BaScP2O8 (space group P-3m1) | r2SCAN | lattice constant a 5.277 angstrom | c-axis lattice parameter 7.426 angstrom
AlAu2Ti (space group P4/mmm) | OFR2 | net spin moment 0.26 μB per atom
Hf2ZnC (space group R-3m) | r2SCAN-L (remark: doubtful: it includes the strain energy of another functional's geometry) | heat of formation -0.66 eV per atom
Cu4ScP2 (space group P42/mnm), neutral vacancy on the copper sublattice (V_Cu), 28-atom host supercell | r2SCAN | N(E) within ~0.4 eV of E_F 0.264 states/eV per atom
beta-silver tetraiodocadmate (space group I-42m) | HSE06 | lattice constant a 6.618 angstrom | c-axis lattice parameter 12.78 angstrom | mass density 4.960 g/cm³ | average nearest-neighbor distance 2.832 angstrom | separation of the closest pair of atoms 2.818 angstrom
Au2Pd3Cr (space group P2/m), titanium substituting for chromium (Ti_Cr), sublattice concentration 1/4 | HSE06 (remark: doubtful: it includes the strain energy of another functional's geometry) | ΔE_sub -1.96 eV
Ti2Zr2Se5Te3 (space group P1), neutral vacancy on the titanium sublattice (V_Ti), 36-atom host supercell | HSE06+D3(BJ) | N(E) within ~0.4 eV of E_F 0.216 states/eV per atom
In3Se4, sheet | HSE06 | vacuum work function 5.07 eV